DFT results

Hf₃PdAl₃ [Cmcm] by r²SCAN → plasma frequency 3.93 eV, rms Fermi velocity 4.68 ×10⁵ m/s, resistivity times mean free path 15.5 ×10⁻¹⁶ Ω m², lowest plasma frequency 2.45 eV, highest plasma frequency 5.68 eV, resistivity times mean free path along best axis 7.60 ×10⁻¹⁶ Ω m²
Rb₃In(IO₃)₆ [P-1] by r²SCAN → elastic constant (C44) 18.6 GPa, elastic constant (C55) 20.8 GPa, elastic constant (C66) 19.4 GPa, elastic constant (C14) 0.3 GPa, elastic constant (C15) -2.9 GPa, elastic constant (C16) 2.9 GPa
MgCr₂Pd₉ [P4/mmm] by r²SCAN → states at the Fermi level 1.15 per eV per atom
RbK₂YbV₂O₈ [P-3m1] by r2SCAN shifted to the HSE06 gap → refractive index at 589 nm (across c) 1.72, refractive index at 589 nm (along c) 1.76
Rb₃U₂PuS₆ [C2/m] by r2SCAN+rVV10 → spin polarisation of current 100 %
CaLaAsS [R3m] by r2SCAN+rVV10 → mean electron mass 0.36 electron masses
La₂Ni₃Zn₅ [P-4m2] by r²SCAN → permittivity at 633 nm (ε1) -10, permittivity at 633 nm (ε2) 19
Ni(NO₃)₂ [Pa-3] by r2SCAN+U → bulk modulus 55 GPa